We ran r²SCAN on HSE06 geometries on the point defect Ge_La in hexagonal La2O3 (charge -2, spin 1/2, about C1 symmetry, nucleus: La with 7 O at 2.34 to 2.81 Å, 3.89 Å from the atom with the most spin) (remark: this charge is never the stable one; the isotropic part lacks core polarization) and found that its isotropic part of the ¹³⁹La hyperfine tensor is 17.4 MHz and its anisotropic ¹³⁹La hyperfine coupling constant b (A∥ = a + 2b) is 1.89 MHz.